Within DFT (r2SCAN), a Zn atom (bonded to 5 O; 2.66 Å from the defect) at interstitial H (charge +1; as a hydroxyl; nearest metals Zn at 2.4 Å, Zn at 2.5 Å, Zn at 2.5 Å, Zn at 2.7 Å and In at 3.2 Å) in amorphous In-Ga-Zn-O (In:Ga:Zn = 1:1:4) (remark: such values missed their lab check; a learned potential made the glass) is found to have a ⁶⁷Zn quadrupole coupling constant (C_Q) of -15.0 MHz and an EFG tensor asymmetry of 0.53.
A Zn atom (bonded to 5 O at 2.00 to 2.11 Å) in a-InZnO (In:Zn = 2:1) (quenched sample no. 6, free of defects) was studied in r²SCAN with semicore states (remark: such values missed their lab check; a learned potential made the glass), where its ⁶⁷Zn quadrupole coupling constant (C_Q) equals 11.7 MHz.
Within LAK on r²SCAN geometries, a Zn atom (bonded to 4 O at 1.95 to 2.05 Å) in amorphous In-Ga-Zn-O (In:Ga:Zn = 2:1:3) (quenched sample no. 5, free of defects) (remark: such values missed their lab check; a learned potential made the glass) is found to have a ⁶⁷Zn quadrupole coupling constant (C_Q) of 22.0 MHz.
Within DFT (r2SCAN), a Zn atom (bonded to 4 O; 3.30 Å from the defect) at an O vacancy holding one H (charge +1; as H on metal; the missing O was bonded to 2 Ga and 1 Zn; nearest metals Ga at 2.1 Å, Zn at 2.3 Å, Ga at 2.4 Å, Ga at 3.0 Å and Zn at 3.2 Å) in a-GaZnO (Ga:Zn = 1:2) (remark: such values missed their lab check; a learned potential made the glass; includes a lasting rearrangement of the glass; the sign means little, as η is near 1) is found to have a ⁶⁷Zn quadrupole coupling constant (C_Q) of 18.0 MHz and an EFG tensor asymmetry of 0.96.